Experiment gives bulk ZrPd2In (Heusler, Fm-3m) a band gap of 0 eV (a metal, no gap).
Task: estimate the vdW-DF3-opt2 result for the (110) surface of ZrPd2In (P4/mmm) (4.8 Å film).
Answer: theoretical band gap 0.00 eV

Q: What does GW (G₀W₀@r2SCAN) give for wurtzite MgS?
A: The theoretical band gap is 5.24 eV.

Task: estimate the HSE06 result for ScSn3 (P63/mmc).
Answer: theoretical band gap 0.00 eV

Task: estimate the rev-vdW-DF2 result for the (110) surface of SrScCuSeTe2 (Cmcm) (11.9 Å film).
Answer: theoretical band gap 0.72 eV

Q: What does HSE06 give for a (010)-oriented surface of MgCd2Te3 (Cc, No. 9) (20.6 Å film)?
A: The theoretical band gap is 2.29 eV.

Task: estimate the OFR2 result for Cs4RbCuSb2 (R-3m).
Answer: theoretical band gap 0.86 eV

Task: estimate the PBEsol result for the (001) surface of CdGa2SnO6 (C2/c) (11.1 Å film).
Answer: theoretical band gap 0.76 eV

Task: estimate the HSE06 result for Ca2Pt2In (C2/c, No. 15).
Answer: theoretical band gap 0.00 eV

Task: estimate the rMGGAC result for a (10-10) slab of Y3Pt2AuZn3 (about 13 Å thick, with La for the outermost Y).
Answer: theoretical band gap 0.00 eV

Task: estimate the LDA result for a (001)-oriented surface of CsTlF2 (C2/m, No. 12) (16.2 Å film).
Answer: theoretical band gap 3.61 eV

Task: estimate the r2SCAN result for a (100)-oriented surface of FeCoPt (I4mm, No. 107) (5.3 Å film).
Answer: theoretical band gap 0.00 eV

Task: estimate the LDA result for CuBiSeTe (R-3m, No. 166).
Answer: theoretical band gap 0.30 eV

Q: What does HSE03 give for a (110)-oriented surface of wolframite-type ScTaO4 (7.3 Å film)?
A: The theoretical band gap is 4.81 eV.

Q: What does r2SCAN+SOC give for PtPd8As2 (C2/m, No. 12)?
A: The theoretical band gap is 0.00 eV.

Q: What does r2SCAN give for Ca2ZnO3 (Cmc2_1, No. 36)?
A: The theoretical band gap is 2.97 eV.

Q: What does HSE06 give for a (110)-oriented surface of CaBiS2Br (C2/m, No. 12) (7.7 Å film)?
A: The theoretical band gap is 2.96 eV.